Crystal, Symmetry, Case, Functional, Result
monoclinic hafnium oxide, P21/c, "Si–Si complex (SiHf–SiHf), C1-symmetric defect with net charge -2", HSE06 at r2SCAN's lattice, mean bond length d_Si–O over 4 bonds of the defect Si that forms the shortest single Si–O contact 1.670 Å; average distance to 3 neighbouring O atoms from the defect Si whose closest O is further away 1.778 Å
bixbyite yttrium oxide, -, "substitutional Si on the Y site (SiY), C2-symmetric defect with net charge +1", r2SCAN, ⟨d(Si–O)⟩ over 4 O neighbors of the defect Si 1.688 Å; net μ_spin 0 μ_B
IGZO, P2/m, "substitutional Si on the Ga site (SiGa), Ga/Zn row ordering, q = +1, point group Cs", RPBE at r2SCAN's lattice, ⟨d(Si–O)⟩ over 4 O neighbors of the defect Si 1.676 Å